Within HSE06, an atomically thin sheet of MoS₂ is found to have a computed direct band gap of 2.309 eV.
ordered Sn₀.₅Ge₀.₅S₀.₂₅Se₀.₇₅ [Pm, No. 6] was studied in r²SCAN+rVV10, where its minimum first-shell coordination distance d_min of Se equals 2.523 angstrom and its d_max from Se to its first coordination shell equals 2.806 angstrom.